Simulation summary

Rb2PtF4Cl2 (space group I4/mmm, #139); r²SCAN-L; formation energy -1.98 eV per atom
Ga3BNAs3 (space group Cm); r²SCAN+SOC; formation energy -0.14 eV per atom
Ca4Ga2Al (space group R-3m, #166); PBEsol; formation energy -0.30 eV per atom
HfNb3C4 (space group Cmmm, #65); r²SCAN-L; formation energy -0.79 eV per atom
NiPd5Ag2 (space group P2/m); PET-OMat-S (machine-learned potential); formation energy 0.00 eV per atom
Ba2CuZnAl2 (space group P-6m2, #187); PET-OMAD-S (machine-learned potential); formation energy -0.09 eV per atom
SrS3 (space group P-421m, #113); optB88-vdW; formation energy -1.27 eV per atom
HfTi4MoN6 (space group P4/mmm, #123); PBEsol; formation energy -1.62 eV per atom
TiPt5 (space group Cmmm, #65); MACE-MPA-0 (machine-learned potential); formation energy -0.63 eV per atom
ordered HgSn0.5Ge0.5P2 (space group I-4, #82); r²SCAN+D3(BJ)-ATM; formation energy -0.01 eV per atom
Zn6GeO8 (space group Fm-3m, #225); PBEsol; formation energy -1.46 eV per atom
MgO2 (space group Cmcm); PBEsol+D3; formation energy -1.64 eV per atom; vs experiment: MgO2 (Pa-3): formation enthalpy -148.9 kcal/mol, or -2.152 eV/atom (298 K)
Cd3Al3Bi3SeS2 (space group Cm, #8); r²SCAN+D4+SOC (remark: doubtful: it includes the strain energy of another functional's geometry); formation energy -0.41 eV per atom
IrIn2 (space group Fm-3m, #225); HSE06; formation energy -0.28 eV per atom
Pb3HgSnTe5 (space group R3m, #160); r²SCAN; formation energy -0.35 eV per atom
YScIn2N4 (space group R-3m); WC (remark: doubtful: it includes the strain energy of another functional's geometry); formation energy -0.89 eV per atom
IrPt2Cu (space group Pmmm, #47); r²SCAN; formation energy 0.00 eV per atom
wurtzite-derived Zn3MoN4; r²SCAN; formation energy -0.36 eV per atom
Sr2AlNbO6 (space group I4/m); PBEsol; formation energy -3.10 eV per atom
Al5Ge (space group Cmmm, #65); HSE06 (remark: doubtful: it includes the strain energy of another functional's geometry); formation energy 0.09 eV per atom
Y3ScAs3S (space group Amm2); r²SCAN+rVV10 (remark: doubtful: it includes the strain energy of another functional's geometry); formation energy -1.94 eV per atom
PbCd5Se6 (space group R3, #146); optPBE-vdW; formation energy -0.55 eV per atom
ZrVSn (space group P4/nmm, #129); vdW-DF3-opt2 (remark: doubtful: it includes the strain energy of another functional's geometry); formation energy -0.30 eV per atom
Na2AgTlBr3Cl3 (space group P1); r²SCAN+SOC; formation energy -1.23 eV per atom